Calculated properties

In experiments on KTiO2F (cubic perovskite, Pm-3m), the density is 3.68 g/cm³ (X-ray density). KTiO2F [P4/mmm] was studied in r2SCAN, where its density equals 3.76 g/cc, its decomposition energy ΔEd (compound minus competing phases) equals 111 meV atom⁻¹ and its cohesion energy equals 5.50 eV atom⁻¹.